Simulation summary

Calculations on Hf2ZrN4 in I-42d, no. 122 with r²SCAN yield a shear elastic modulus of 115 GPa and an elastic modulus (E) of 290 GPa.